Computed values

In experiments on CdSe (P63mc), the density is 5.74 g/cm³ (300 K). HSE06+D3 gives CdSe in R-3m a density of 5.176 g/cm^3, a mean NN distance of 2.631 Å, a lattice constant a of 4.421 Å, a cell parameter along the c axis of 21.77 Å and a ⟨d⟩ from the Cd site to its 4 NNs of 2.689 Å.

r²SCAN gives Ca2In3Cu2 in C2/m a density of 5.806 g/cm^3, a mean NN distance of 2.777 Å, a lattice constant a of 10.84 Å, a lattice parameter b of 4.373 Å, a cell parameter along the c axis of 7.530 Å and a β angle of the conventional unit cell of 117.9 °.